Crystal  Space group  Functional  Shear elastic modulus [GPa]  Modulus of elasticity in tension [GPa]  Poisson's ratio (μ)  Theoretical density [g cm⁻³]  K [GPa]  Universal elastic anisotropy index
Sr2Zn4GaAl3  P-4m2  DFT-r2SCAN  35.1  87.7  0.25  4.75  58.2  0.30
AgNi4Mg5  P4/mmm, #123  DFT-r2SCAN  46.6  119  0.28  5.28  88.7  1.3